{"formula": "Ag2Cu5", "sg": "R-3m", "xc": "vdW-DF2", "remark": "doubtful: it includes the strain energy of another functional's geometry", "formation energy per atom [eV per atom]": 0.2}
{"formula": "In3NiPd", "sg": "P-3m1", "xc": "DFT-LDA", "remark": "doubtful: it includes the strain energy of another functional's geometry", "formation energy per atom [eV per atom]": -0.3}
{"formula": "Fe3GeSn", "sg": "R-3m", "xc": "GGA-PBEsol", "formation energy per atom [eV per atom]": -0.1}
{"formula": "CaAgGa4", "sg": "C2/m", "xc": "r2SCAN meta-GGA", "formation energy per atom [eV per atom]": -0.3}
{"formula": "W5Sn", "sg": "Cmmm", "xc": "r2SCAN meta-GGA", "formation energy per atom [eV per atom]": 0.3}
{"formula": "Ge4Ni6Ti", "sg": "P-6m2", "xc": "HSE06 hybrid DFT", "formation energy per atom [eV per atom]": -0.4}
{"formula": "ClHLu", "sg": "R-3m", "case": "two-dimensional structure, 1L nanosheet", "xc": "PET-MAD-S 1.6 (machine-learned potential)", "remark": "doubtful: it includes the strain energy of another functional's geometry", "formation energy per atom [eV per atom]": -1.5}
{"formula": "C3Nb3Ta", "sg": "Cmcm", "xc": "r2SCAN+SOC", "remark": "doubtful: it includes the strain energy of another functional's geometry", "formation energy per atom [eV per atom]": -0.7}
{"formula": "Ca5Ag", "sg": "P4/mmm", "xc": "GAM", "remark": "doubtful: it includes the strain energy of another functional's geometry", "formation energy per atom [eV per atom]": 0.0}
{"formula": "KCdSbCl6", "sg": "P312", "xc": "GGA-PBEsol", "formation energy per atom [eV per atom]": -1.3}
{"formula": "AgMgPdZr", "sg": "F-43m", "xc": "PET-MAD-S 1.6 (machine-learned potential)", "formation energy per atom [eV per atom]": -0.4}
{"formula": "Li2Mg2BiAs", "sg": "P-4m2", "xc": "PET-OMAD-S (machine-learned potential)", "formation energy per atom [eV per atom]": -0.6}
{"formula": "Ag3Cu2Sc", "sg": "Imm2", "xc": "PET-MAD-S 1.6 (machine-learned potential)", "formation energy per atom [eV per atom]": -0.1}
{"formula": "BaF6Mo", "sg": "R-3", "xc": "GGA-PBEsol", "formation energy per atom [eV per atom]": -3.0}
{"formula": "NbSeTe", "sg": "R3m", "xc": "DFT-LDA", "formation energy per atom [eV per atom]": -0.7}
{"formula": "ordered CaNi2Al0.5Ga1.5", "sg": "C222", "xc": "HSE06 hybrid DFT", "remark": "doubtful: it includes the strain energy of another functional's geometry", "formation energy per atom [eV per atom]": -0.4}